{"formula": "the reaction cyclo[C(CH2CH3)CH2CH2CH2CH2CH2]* → cyclo[C(CH2CH3)CH2CH2CH2CH2CH]* + H* on Mo(110)", "xc": "rev-vdW-DF2", "C-H distance in the transition state (breaking bond) [Å]": 1.49, "magnitude of the transition state's imaginary frequency (rigid slab) [cm-1]": 754, "net Bader charge on the adsorbate in the transition state [e]": -0.52, "zero-point correction to the forward barrier [eV]": -0.11}
{"formula": "butanal adsorbed on amorphous SiO2 with 2.1 OSiMe3 and 2.1 OH per nm²", "case": "coverage 0.69 per nm², intact", "xc": "ωB97M-V//r2SCAN+rVV10", "remark": "not checked against measurements; one small patch, and a learned potential made the glass; the surface is metastable, as it has a lower form; at best metastable, as a reacted form is lower in r2SCAN+rVV10", "adsorption energy (negative if bound) [eV]": -0.78}
{"formula": "bare Ru(0001)", "case": "reaction Ta(NMe2)5 → Ta(NMe2)4* + NMe2* (Ta(NMe2)5 = pentakis(dimethylamido)tantalum) at a full inhibitor layer of aniline (bound by aniline → C6H6N* + ½ H2; 1.9 per nm²), 1.57 nm² cell", "xc": "optB88-vdW//r2SCAN+rVV10", "remark": "not checked against measurements", "transition-state energy (relative to the separated reactants) [eV]": 0.86, "activation barrier (from the adsorbed state) [eV]": 2.09, "shift of the transition-state energy by the inhibitor (inhibited less uninhibited surface, each at its best site) [eV]": 2.41}
{"formula": "gas-phase reaction In(NEt2) → In(NHEt) + C2H4", "xc": "PBE0-D3(BJ)", "remark": "not checked against measurements", "reaction enthalpy at 298 K [kJ/mol]": 96.6, "reaction entropy at 298 K and 1 bar [J/(mol K)]": 172}